DFT results

compound  space group  system  theory  remark  result
loss of Cl⁻ from NbFCl$_4$ on gas-phase electron attachment to leave neutral NbFCl$_3$  -  -  B2GP-PLYP-D3(BJ)//ωB97X-D3(BJ)  not checked against measurements  0 K thermochemical limit for the reaction -0.34 eV
Mo  -  single vacancy (V$_{\mathrm{Mo}}$), in the lowest-energy configuration along its migration path  PBEsol  this method missed its lab check  triply degenerate eigenvalue of the elastic dipole tensor (> 0 for dilatation of the crystal) -10.1 eV
Σ9 (114)[1-10] symmetric tilt grain boundary in fluorite NiSi2  -  -  r2SCAN  not checked against measurements; a lower structure may exist; may depend on the cell's size  work of separation 2.42 J/m²
NaCl-type MgO with 2 Be substituted for Mg per 16 formula units  -  one special quasirandom structure, (111) film biaxially strained by -1%, space group P1, pseudocubic a ≤ b ≤ c  r²SCAN+rVV10  not checked against measurements; includes local shifts around the defects  average polar shift of Mg in the a direction 0.025 Å; site-averaged Mg polar displacement δ$_b$ 0.025 Å; c component of the average Mg polar displacement 0.010 Å; ionic polarization P$_{ion}$ (nominal charges) 18.9 μC/cm2
La$_3$ZrSb$_5$  P6$_3$/mcm  r2SCAN lattice parameters and atomic positions  r²SCAN with spin–orbit coupling + Boltzmann transport with a constant mean free path  the same calculation in r2SCAN missed its lab check; without dispersion, so weakly bound layers or chains may lie too far apart; may not be converged; so anisotropic that a polycrystal's value can lie far from the mean  Hall carrier concentration n$_H$ at 295 K (from the magnitude of the mean R$_H$) 0.834 ×10²² cm⁻³; Hall mobility per nm of mean free path at 295 K 1.82 cm²/Vs
one nickel atom on a free-standing graphene sheet with a double-vacancy defect  -  -  rev-vdW-DF2 on r²SCAN+rVV10 geometries  the same calculation in r2SCAN+rVV10 missed its lab check  binding energy at the global-minimum site with respect to the free atom, positive if bound 6.05 eV; energy at the most stable site relative to an adatom on the pristine sheet -4.54 eV
gas-phase reaction Rh(hfac)(chd) → Rh(chd) + hfac  -  chd: 1,3-cyclohexadiene, hfac: hexafluoroacetylacetonato  a collision-limit estimate on ωB97M-V//PBE0-D3(BJ)  not checked against measurements; unsure, as CCSD(T) disagrees; a structure keeps a stray imaginary mode  upper-limit estimate of log10(k$_∞$ / s⁻¹) at T = 200 °C -30.1; upper-limit estimate of log10(k$_∞$ / s⁻¹) at T = 300 °C -21.0; upper-limit estimate of log10(k$_∞$ / s⁻¹) at T = 400 °C -14.6
amorphous form of In$_2$O$_3$  -  O atom (of a hydroxyl; neighbours In at 2.18 Å (which has 5 O), In at 2.20 Å (6 O), In at 2.25 Å (5 O); H at 0.972 Å; 0.97 Å from the defect) at interstitial H (charge +1; as a hydroxyl; nearest metals In at 2.6 Å, In at 2.6 Å, In at 2.7 Å, In at 3.1 Å and In at 3.3 Å)  HSE06 ΔSCF on r²SCAN geometries  a learned potential made the glass; without the cell's charged background, about 0.2 eV higher per unit of positive charge  O 1s core-level binding energy shift relative to the O average in the defect-free film 2.12 eV
a-SiO$_2$ with an OH site density of 4.1 sites/nm²  -  reaction [CH3O3S]* + MoCl5 → Cl* + [CH3O3S]MoCl4 at a full inhibitor layer of methanesulfonic acid (bound by MeSO3H + OH* → CH3SO3* + H2O; 3.4 per nm²), 1.45 nm² supercell  HSE06-D3(BJ)//r²SCAN+rVV10  not checked against measurements; a structure isn't fully relaxed; from a constrained structure, not a true saddle; one patch of a glass that a learned potential made; the slab has a lower form  TS energy relative to separated reactants 0.41 eV; activation energy E$_a$ referenced to the adsorbed state 1.22 eV
aqueous [Y(SO4)(H2O)7]⁺  -  square antiprismatic, singlet, ligand bound by 1 sulfuryl O; ligand, in any protonation state: sulfate  B3LYP-D4/C-PCM with no outer waters  -  highest normal-mode frequency (harmonic) 3838 cm-1
TaI5* + AlCl2* → TaI4* + AlCl2I* step on the (110) surface of Al3Ta with Al termination  -  -  harmonic transition-state theory on RPBE//rev-vdW-DF2  -  log10 of the backward rate constant in site⁻¹ s⁻¹ at 300 °C and unit coverages -2.0
SiHCl$_2$ + CH$_4$ abstraction channel of the gas-phase SiH$_2$Cl$_2$ + CH$_3$ reaction  -  -  transition-state theory with Eckart tunneling on PW6B95-D3(BJ)//ωB97X-D3(BJ)  -  base-10 logarithm of the limiting high-pressure rate constant k$_∞$ in cm³ molecule⁻¹ s⁻¹ at 100 °C -14.4; base-10 logarithm of the limiting high-pressure rate constant k$_∞$ in cm³ molecule⁻¹ s⁻¹ at 200 °C -14.0; base-10 logarithm of the limiting high-pressure rate constant k$_∞$ in cm³ molecule⁻¹ s⁻¹ at 300 °C -13.7; base-10 logarithm of the limiting high-pressure rate constant k$_∞$ in cm³ molecule⁻¹ s⁻¹ at 400 °C -13.4